First-principles data

Task: estimate the DFT-PBE result for the (010) surface of VCoSi (Pnma) (3.6 Å film) (remark: doubtful).
Answer: average DOS within approximately ±0.2 eV of the Fermi level 0.919 states/eV per atom

Q: What does optB86b-vdW give for P replacing As in SrInAl2As (No. 156) (1 out of 6) (remark: doubtful: it includes the strain energy of another functional's geometry)?
A: The substitution energy E_sub is 0.0 eV.

Task: estimate the DFT-PBEsol result for the (100) TiSiO4 surface (No. 65) (film 12.5 angstroms in thickness).
Answer: IP 7.6 eV

Task: estimate the DFT-r2SCAN result for PbCdTeSO6 (No. 6).
Answer: electron band mass 1.08 m_0

Task: estimate the optB88-vdW result for a sheet of SnO (Pnma) (2 layers).
Answer: electron affinity 3.1 eV
Experimentally, SnO (P4/nmm) has an electron affinity of 3.8 eV (printed film about 4 nm thick, UPS).

Task: estimate the LAK result for C replacing P (next to 1 Al and 3 B) in Al3B2P5 (No. 8) (1 out of 15) (remark: doubtful: it includes the strain energy of another functional's geometry).
Answer: substitution energy E_sub 3.6 eV

Task: estimate the PET-OMAD-S (machine-learned potential) result for SiGe (No. 225).
Answer: bulk modulus B0 89 GPa

Q: What does DFT-PBEsol give for the (110) surface of CoNi2Cu2 (I4/mmm) (3.5 Å film)?
A: The average DOS within approximately ±0.2 eV of the Fermi level is 1.080 states/eV per atom, the spin polarization near EF is -61.03 % and the largest single-site spin moment (m_max) is 1.842 μ_B.

Q: What does r²SCAN+D3(BJ) give for a sheet of In2TeSe (Cm) (2 layers)?
A: The calculated Eg is 1.3 eV.

Task: estimate the PBE+D4 result for zinc-blende BeS (No. 216).
Answer: average high-frequency dielectric constant 5.262, polarization-averaged long-wavelength refractive index 2.294 and Δn (ne − no) 0.000

Q: What does PW91 give for the (11-20) surface of PbSnSTe (R3m) (6.5 Å film)?
A: The electron affinity is 4.0 eV.

Q: What does DFT-PBE give for the (110) TiTaRu2 surface (No. 123) (film 6.5 angstroms in thickness)?
A: The average DOS within approximately ±0.2 eV of the Fermi level is 0.777 states/eV per atom.